DFT-LDA run on CaYAlO4 [I4mm, #107] (remark: doubtful: it includes the strain energy of another functional's geometry) finished: formation energy = -3.6 eV per atom
PET-OMAD-S (machine-learned potential) run on GeBiAsTe4 [I-4m2, #119] finished: formation energy = 0.0 eV per atom
r2SCAN meta-GGA run on PbSrTi2O6 [P4/mmm, #123] finished: formation energy = -3.0 eV per atom
WC run on InAlO3 [R3c, #161] (remark: doubtful: it includes the strain energy of another functional's geometry) finished: formation energy = -2.4 eV per atom